TeSeO4 (#9) | r2SCAN meta-GGA | E_f: -0.9 eV per atom
Y2Pd2Cu15 (R-3m) | r2SCAN meta-GGA | E_f: -0.2 eV per atom